Simulation summary

* cubic Fe (110) on a cubic CoSi₂ (111) substrate: r2SCAN+rVV10 work of separation (WoS) 3.91 J m⁻², shortest nearest-neighbor distance across the interface 2.22 Å, contact potential difference (CPD) -0.46 eV
* tetragonal TmOI (001) on a cubic PbSe (100) substrate: r2SCAN+rVV10 work of separation (WoS) 0.27 J m⁻², shortest nearest-neighbor distance across the interface 3.71 Å, interface dipole -0.21 eV
* tetragonal Fe₂B (001) on a rhombohedral TeO₃ (011̄2) substrate: r2SCAN+rVV10 (remark: this method failed a lab check: work of separation) work of separation (WoS) 5.43 J m⁻²
* hexagonal WB₂ (0001) on a tetragonal CuPN₂ (100) substrate: r2SCAN+rVV10 (remark: this method failed a lab check: work of separation) work of separation (WoS) 3.25 J m⁻²